{"compound": "CuHg2GaSe4", "space_group": "I-4", "system": "Sn_Ga defect, 1 out of 5", "method": "rMS-RPBEl", "remark": "doubtful: it includes the strain energy of another functional's geometry", "substitution energy [eV]": 1.12}
{"compound": "PdPtSn", "space_group": "P-62m", "method": "DFT-r2SCAN", "lattice parameter a [Å]": 7.292, "c-axis length [Å]": 3.396}
{"compound": "Ag2Se2S", "space_group": "C2/m", "method": "DFT-r2SCAN", "calculated bandgap [eV]": 0.00}
{"compound": "CaAuAs", "space_group": "P6_3mc", "system": "(11-20) slab, film thickness 11.0 Å", "method": "HISS", "calculated bandgap [eV]": 1.29}